First-principles data

With DFT-PBEsol, we obtain for vanadium replacing Re in SrReO$_{3}$ (C2/m) (1/6 substitution) an energy of substitution of -1.45 eV.
With DFT-PBEsol, we obtain for Co replacing Ni (CoNi) (12-fold site) in Ni$_{5}$InP (P4/mmm) (1/20 substitution) an energy of substitution of 0.66 eV.
Calculations on Br replacing F (BrF) in a sheet of CuF$_{3}$ (1/24 substitution) with DFT-PBEsol (remark: doubtful: two programs disagree under PBEsol) yield an energy of substitution of 1.32 eV.
Calculations on Zn replacing Nb (ZnNb) in NbAu$_{2}$ (P6/mmm) (1/9 substitution) with DFT-PBEsol (remark: doubtful) yield an energy of substitution of 1.13 eV.
Calculations on Cd replacing Zn (CdZn) in ZrCuSiAs-type LaZnAsO (1/8 substitution) with DFT (LDA) (remark: doubtful: it includes the strain energy of another functional's geometry) yield an energy of substitution of 0.38 eV.
Calculations on Sb replacing Bi (SbBi) in Mg$_{2}$YBiO$_{6}$ (R3) (1/4 substitution) with DFT (r2SCAN) (remark: doubtful) yield an energy of substitution of -2.45 eV.
Calculations on a substitutional Y atom (YAu) in Au (Im-3m) (1/32 substitution) with DFT (LDA) (remark: doubtful: it includes the strain energy of another functional's geometry) yield an energy of substitution of -2.63 eV.
With DFT-PBEsol, we obtain for Zn replacing Hg (ZnHg) in Cd$_{5}$HgSeTe$_{5}$ (P3m1) (1/4 substitution) an energy of substitution of -0.49 eV.